## reactant complex for Al(CH$_3$)$_3$ + B(OH)(OSiH$_3$)$_2$ → Al(OB(OSiH$_3$)$_2$)(CH$_3$)$_2$ + CH$_4$ in the gas phase, singlet; second reactant: a molecular model of boron's hydroxyl; surface modeled: silica
PW6B95-D3(BJ)//ωB97X-D3(BJ) results
remark: not checked against measurements
relative enthalpy at 298 K (vs. separated reactants): -63.5 kJ mol⁻¹